Simulation summary

[r2SCAN-D4/SMD//B3LYP-D4] Si(NH2)2NH(SiH2NH)3 ring (cluster model of silicon nitride) + F⁻ in water, cleavage of the Si-N bond of Si(NH2)2-NH, 3 further explicit waters, etchant at 1 mol/L, associative path (remark: this method missed its lab check; ωB97M-V's Si-N barriers are far below those from measured etch rates): largest free energy barrier at 25 °C measured from the reactants or any preceding minimum = 74.8 kJ/mol, base-10 logarithm of the per-bond Eyring rate in s⁻¹ at 25 °C and an etchant concentration of 1 mol L⁻¹ = -0.3
[HISS + transition-state theory with r2SCAN prefactors] amorphous tin zinc oxide (Sn:Zn = 1:2 in atomic ratio) with interstitial hydrogen, mean over sites (remark: a learned potential made the glass; not checked against measurements; in r2SCAN it would probably ionise first at some sites): log10 of the hop rate (s⁻¹) for the lowest-barrier H jump between metal atoms, charge state -1, 100 °C = -1.1, log10 of the hop rate (s⁻¹) for the lowest-barrier H jump between metal atoms, charge state -1, 250 °C = 2.9, log10 of the hop rate (s⁻¹) for the lowest-barrier H jump between metal atoms, charge state -1, 400 °C = 5.2
[DFT (r2SCAN)] In-doped wurtzite GaN with In on 8.33% of cation sites, (0001) film at +3% biaxial strain, one quasi-random Ga44In4N48 cell, uniform polarization reversal through the layered hexagonal structure (remark: the same calculation in r2SCAN+rVV10 missed its lab check; real films switch at far lower fields): intrinsic coercive field from the maximum slope of the switching path, forward = 34.4 MV/cm, backward-switching intrinsic E_c, from the steepest gradient of the energy–polarization path = 34.3 MV/cm
[PBEsol on rescaled r2SCAN geometries] trigonal W2C (tungsten hemicarbide) (P-31m), V_C–N complex, the lowest of the inequivalent C sites, N next to 6 W (remark: not checked against measurements; the lowest interstitial has a host atom off its site, which may take a high barrier to reach; in the undisturbed crystal it would dissolve less, bind to vacancies more strongly and perhaps move faster; includes the vacancy's move to another kind of site): ZPE-uncorrected E_bind(N_i–vacancy) with attraction taken as positive = 1.12 eV, trapping energy of interstitial nitrogen at the vacancy (positive if trapping is favourable, including r2SCAN zero-point energy) = 1.12 eV
[ωB97M-V//r2SCAN+rVV10] 4H-SiC(000-1), with one H on each top C atom, etch step (*Si)2CH2 → the surface without it + CH2(g) (CH2 leaving; once the site has reacted with 1 H2), 0.98 nm² cell (remark: r2SCAN+rVV10 missed its lab check on desorption; on the hexagonally stacked one of this polytype's two terraces): overall reaction energy to the desorbed products = 4.99 eV
[DLPNO-CCSD(T)/CBS//B3LYP-D4 plus ωB97M-V/SMD solvation] aqueous-phase Si–P bond scission in the cluster model Si(OH)3–PH2 of P-doped Si, etchant HF2⁻, 3 further explicit waters, etchant at 1 mol/L, associative path (remark: this method missed its lab check): largest free energy barrier at 25 °C measured from the reactants or any preceding minimum = 47.9 kJ/mol, base-10 logarithm of the per-bond Eyring rate in s⁻¹ at 25 °C and an etchant concentration of 1 mol L⁻¹ = 4.4
[r2SCAN+rVV10] intact Si-O bond near the HfO2/SiO2/Si(110) interface, 1.0 Å into the amorphous SiO2 from interface 1, the upper (110) face of Si against SiO2, total charge 0, reaction: among the atoms of Si-O + H2O, a step that breaks O-H and forms O-H, O-Hf and Si-O (remark: one path at one site in one model; may include a change elsewhere in the stack; not checked against measurements): energy of the initial state with respect to the neutral site plus free H2O = -0.04 eV, energy change from the isolated neutral site and gaseous H2O to the final state = 0.29 eV
[r2SCAN+rVV10] a free-standing (-111) film of 6 cation layers cut from monoclinic (P21/c) Hf0.5Zr0.5O2, Hf and Zr in alternate planes, with 2 H2O taken up on each face, doped with 2 La for Hf and 1 O vacancy per 44 Å² cell, dopants in the outermost cation layer at the face with the higher vacuum level before doping (remark: this method missed its lab check; includes a lasting rearrangement of the host): dopant segregation energy (mid-film reference, negative when segregation is favored) = -1.135 eV per La
[RPBE] a single Ti adatom at a B step (with a triangular microfacet) of Hf(0001) (remark: the same calculation in r2SCAN+rVV10 missed its lab check on metal adatoms; functionals disagree on its spin): E_ad at the lower side of the step edge (isolated-atom reference, negative = stable) = -4.470 eV
[rev-vdW-DF2] amorphous SiO2 surface with 4.1 OH groups per nm², band of the O-H stretch of hydrogen-bonded OH bonded to Si (the lower in wavenumber of 2 such; one mode per cell) at the reacting site before the step O-H* + SiMe3(NEt2) → O-SiMe2(NEt2)* + CH4, 1.5 nm² cell (remark: not checked against measurements; one small patch, and a learned potential made the glass): IR intensity per cell with the field normal to the surface = 0.0 km/mol
[harmonic transition-state theory on optB88-vdW//rev-vdW-DF2] reaction C2H6* → 2 CH3* on Sc/Si-terminated ScSi(010) (axes c < a < b) (remark: the same calculation in rev-vdW-DF2 missed its lab check on barriers): base-10 logarithm of the forward reaction rate constant in s⁻¹ at 200 °C = -9.0, base-10 logarithm of the forward reaction rate constant in s⁻¹ at 300 °C = -5.3, base-10 logarithm of the forward reaction rate constant in s⁻¹ at 400 °C = -2.7, log10(k_rev/s⁻¹) at 300 °C, per site at unit coverages = -8.1, log10 of the fraction of gas-phase collisions with the surface that lead to reaction at 300 °C = -16.5
[PBEsol on rescaled r2SCAN geometries] CuAl2 (I4/mcm), O-S pair (interstitial O and interstitial S), θ phase structure, 96-site supercell, 4.91 Å apart, sharing no host neighbours, O beside 4 Al, S beside 4 Al (remark: not checked against measurements; the lone S has another site of nearly the same energy): binding energy E_b (positive values indicate an attractive interaction) = -0.024 eV
[LAK on r2SCAN geometries] a-In–Ga–Zn–O with cation ratio In:Ga:Zn = 2:3:1, O atom (bonded to 1 In and 2 Ga at 1.84 to 2.11 Å) (the lower in coupling of 2 such), defect-free, quenched sample 6 (remark: such values missed their lab check; a learned potential made the glass): oxygen-17 quadrupolar coupling C_Q = 3.80 MHz
[harmonic transition-state theory on optB88-vdW//rev-vdW-DF2] conversion of adsorbed RuCl2(CO)3 and adsorbed hydrogen into adsorbed RuCl(CO)3 and adsorbed HCl on Ru(0001) (remark: the same calculation in rev-vdW-DF2 missed its lab check on barriers; a ligand is bound by another atom than usual; the path's real top is probably higher; only an estimate, as no saddle converged): log10(k_rev/s⁻¹) at 300 °C, per site at unit coverages = 8.0
[TASK on r2SCAN geometries] antimony-doped Zn2SnO4 (P4122) (Sb on 3.12% of Zn sites, 7.7 × 10²⁰ Sb atoms per cm³), periodic array of neutral dopants, site beside 4 O, at the undoped r2SCAN lattice, site symmetry 2, no spin-orbit coupling (remark: not checked against measurements): calculated mean energy of the Sb s in-gap level relative to the valence band maximum = 1.06 eV, calculated bottom of the Sb s level in the gap, above the valence band edge = 0.88 eV, calculated top of the in-gap Sb s band above the valence band maximum = 1.11 eV, filled fraction of the Sb s in-gap level = 100 %, Sb localization of the in-gap Sb-s level = 28 %
[r2SCAN ΔSCF on r2SCAN+rVV10 geometries] (2×2) phase of fcc-site O on Ir(111) at 1/4 ML coverage, Cl atom (bonded to Al, and to Ir of the surface) of intact adsorbed AlMeCl2, coverage 0.98 per nm² (remark: not checked against measurements; at best metastable, as a reacted form is lower): core-level Cl 2p3/2 binding-energy shift (relative to Cl bonded to Al in gaseous AlMeCl2, after adding the adsorbate-free surface's work function) = -1.81 eV, initial-state part of the Cl 2p3/2 shift (relative to Cl bonded to Al in gaseous AlMeCl2, after adding the adsorbate-free surface's work function) = 1.08 eV, final-state (screening) part of the Cl 2p3/2 shift (relative to Cl bonded to Al in gaseous AlMeCl2, after adding the adsorbate-free surface's work function) = -2.89 eV
[r2SCAN ΔSCF on r2SCAN+rVV10 geometries] hydroxylated m-ZrO2(-111) at a bridging OH coverage of 4.5 nm⁻², surface Zr atom (bonded to 6 O, and to N of the adsorbate; 1.5 Å below the adsorbate-free surface's top heavy atom) beside intact adsorbed trisilylamine, coverage 0.75 per nm² (remark: its lab check passed, but had no case like this; less sure for a transition metal in a compound): Zr 3d5/2 chemical shift referenced to the substrate's own Zr 3d5/2 line = -0.01 eV, ΔBE_initial(Zr 3d5/2) vs. substrate peak = -0.06 eV, final-state contribution to the Zr 3d5/2 core-level shift relative to the substrate peak = 0.05 eV
[optB88-vdW//rev-vdW-DF2] dissociation of adsorbed Mo(PF3)3 into adsorbed Mo(PF3)2 and PF3 on the (110) surface of tetragonal MoSi2, Mo/Si-terminated (remark: this method puts whole depositions too far uphill; a ligand is bound by another atom than usual): ΔE of reaction with adsorbates at infinite separation = 0.12 eV
[binary-encounter-Bethe (BEB) theory on G0W0 levels//ωB97X-D3(BJ)] gaseous HfCl4(NMe3), name: tetrachloro(trimethylamine)hafnium (remark: not checked against measurements): total cross section for ionization by electron impact at 100 eV = 27.8 Å², total cross section for ionization by electron impact at 200 eV = 21.7 Å², total cross section for ionization by electron impact at 500 eV = 12.5 Å², total cross section for ionization by electron impact at 1000 eV = 7.55 Å²
[rev-vdW-DF2//r2SCAN+rVV10] clean stepped Si(001)-2×1 with rebonded SB steps, reaction NH3(g) → NH2* + H* (dissociative adsorption) at the two atoms of the upper terrace's last dimer (bare Si and bare Si), 4.73 nm² cell (remark: not checked against measurements; the steps were kept buckled, though a level form with spins is lower in some methods): E_ads before reaction (negative = bound) = -1.42 eV, energy of the product relative to the separated reactants = -1.98 eV
[r2SCAN ΔSCF on r2SCAN+rVV10 geometries] bare Ge(100) p(2×2) surface with tilted dimers, Si atom (bonded to H and 3 N) of intact adsorbed SiH(NMe2)3, coverage 0.78 per nm² (remark: not checked against measurements): core-level Si 2p3/2 binding-energy shift relative to Si bonded to H and 3 N in gaseous SiH(NMe2)3 = 1.28 eV, initial-state part of the Si 2p3/2 shift (relative to Si bonded to H and 3 N in gaseous SiH(NMe2)3) = 3.05 eV, final-state (screening) part of the Si 2p3/2 shift (relative to Si bonded to H and 3 N in gaseous SiH(NMe2)3) = -1.77 eV
[LAK on r2SCAN geometries] a-In–Ga–Zn–O with cation ratio In:Ga:Zn = 1:3:6, O atom (bonded to 2 Ga and 1 Zn at 1.84 to 2.16 Å), defect-free, quenched sample 5 (remark: such values missed their lab check; a learned potential made the glass; the sign means little, as η is near 1): oxygen-17 quadrupolar coupling C_Q = 4.19 MHz
[hybrid DFT (HSE06)] zircon (ZrSiO4), Zr vacancy defect (VZr), charge -1, spin 1/2, about C1 symmetry, nucleus: Si with 4 O at 1.61 to 1.70 Å, 1.7 Å from the atom with the most spin (remark: this charge is never the stable one; the state is in doubt; the isotropic part lacks core polarization): eigenvalue of A(²⁹Si) closest to zero = 30.8 MHz, intermediate-magnitude principal value of the ²⁹Si hyperfine tensor = 33.5 MHz, ²⁹Si A-tensor eigenvalue of greatest magnitude = 34.3 MHz
[r2SCAN with semicore states] a-InGaO (In:Ga = 1:2), O atom (bonded to 1 In and 2 Ga at 1.97 to 2.11 Å), defect-free, quenched sample 3 (remark: such values missed their lab check; a learned potential made the glass): oxygen-17 quadrupolar coupling C_Q = 3.77 MHz
[DFT (r2SCAN)] layer-ordered lanthanum-substituted HfO2 in the polar oIII phase (Pca2_1, 12.5 cat.% dopant filling consecutive cation planes in turn normal to a, compensated by V_O on 3.12% of the O sublattice), stress-free, Hf28La4O62 cell, single domain, axis 1 the long one and 3 along the polarization as counted from fluorite (remark: not checked against measurements): elastic constant C44 = 75 GPa, elastic constant C55 = 71 GPa, elastic constant C66 = 96 GPa
[transition-state theory on r2SCAN+rVV10] Ir/W(110), single adatom at a close-packed step (remark: this method missed its lab check on barriers; the slab's magnetism may be an artefact): Γ_edge per path for hops along the step foot at 25 °C = 0.43 s⁻¹, Γ_edge per path for hops along the step foot at 100 °C = 150 s⁻¹, Γ_edge per path for hops along the step foot at 250 °C = 120000 s⁻¹
[rev-vdW-DF2] SiO on Si-precovered (17.7 nm⁻²), Si-terminated Mo3Si(110), 1.35 nm² cell (remark: this method missed its lab check on clean surfaces; the surface itself rearranges; the search may have missed a lower arrangement of the layer): E_ad (negative = bound) = -2.69 eV, change in adsorption energy relative to the clean surface (positive = weaker binding) = 0.01 eV
[HSE06 ΔSCF on r2SCAN+rVV10 geometries] pristine (-111) facet of m-HfO2, surface Hf atom (bonded to 6 O, and to O of the adsorbate; 1.4 Å below the adsorbate-free surface's top heavy atom) beside adsorbed atomic O, coverage 0.76 per nm² (remark: its lab check passed, but had no case like this; its calibration, in a metal, may not carry over; less sure for a transition metal in a compound): Hf 4f7/2 core-level binding energy (CLBE, from the surface's pre-adsorption vacuum level, aligned to one measured peak) = 21.87 eV
[r2SCAN-D4/SMD//B3LYP-D4] the aqueous cleavage of the Si-H bond of Si(SiH3)2F-H (a cluster model of silicon) by water (helped by NH3), 3 further explicit waters, etchant at 1 mol/L, associative path (remark: this method missed its lab check): free energy of the pre-reaction complex with respect to the isolated reactants at 25 °C = 21.5 kJ/mol, Gibbs free energy of the first transition state (Si-O bond formation and H transfer) relative to the separated reactants at 25 °C = 18.9 kJ/mol, relative Gibbs energy of the intermediate adduct (25 °C, separated reactants taken as zero) = 13.9 kJ/mol, relative Gibbs energy of TS2 (Si-H cleavage and H transfer, 25 °C, separated reactants = 0) = 30.7 kJ/mol, product-complex free energy at 25 °C, referenced to the free reactants = -75.5 kJ/mol
[ωB97M-V/SMD//B3LYP-D4 with 12 explicit outer waters] [Au(C3H3N2)2]⁻(aq), linear, singlet, ligand bound by 2 ring N; ligand, in any protonation state: imidazole: sum of IAO charges on the outer-shell water molecules = -0.31 e
[r2SCAN with semicore states] amorphous In-Ga-Zn oxide (In:Ga:Zn = 3:1:1), O atom (bonded to 2 In, 1 Ga and 1 Zn at 1.99 to 2.50 Å), defect-free, quenched sample 6 (remark: such values missed their lab check; a learned potential made the glass): oxygen-17 quadrupolar coupling C_Q = -2.20 MHz
[B3LYP-D4/C-PCM with no outer waters] aqueous [Zr(C2H4NO2)(OH)2(H2O)3]⁺, pentagonal bipyramidal, singlet, ligand bound by 1 amine N and 1 carboxyl O; ligand, in any protonation state: glycinate: maximum harmonic vibrational wavenumber = 3851 1/cm